DFT results

| crystal | system | functional | remark | XPS chemical shift of Ti 2p3/2 from the substrate component [eV] |
|---|---|---|---|---|
| bare TiN (100) substrate | Ti atom (in Cl2Ti; bonded to 2 Cl, and to N of the surface) of the adsorbed product of the step TiCl3* → TiCl2* + Cl* (earlier: TiCl4 dissociates at its bond to Cl), surface coverage 0.86 nm⁻² | PBEsol ΔSCF on r²SCAN+rVV10 geometries | its lab check passed, but had no case like this; the product may have lower forms; less sure for a transition metal in a compound | -0.54 |
| clean anatase-TiO2(101) slab | surface Ti atom (bonded to 5 O, and to O of the adsorbate; 0.7 Å below the adsorbate-free surface's top heavy atom) beside intact adsorbed hexafluoroacetylacetone (enol), surface coverage 0.86 nm⁻² | PBEsol ΔSCF on r²SCAN+rVV10 geometries | its lab check passed, but had no case like this; at best metastable, as a reacted form is lower; less sure, as electrons probably drifted into a level that the hole pulls down; less sure for a transition metal in a compound | -0.05 |
| clean (001) face of TiSi2 in the C54 structure | surface Ti atom (bonded to H and 7 Si, and to C and Al of the adsorbate; 0.1 Å above the adsorbate-free surface's top heavy atom) beside reacted AlMeCl2 (inserted into a surface bond), surface coverage 0.64 nm⁻² | RPBE ΔSCF on r²SCAN+rVV10 geometries | its lab check passed, but had no case like this; the thin slab distorts; the surface is metastable, as it has a lower form; other products may be lower | 0.51 |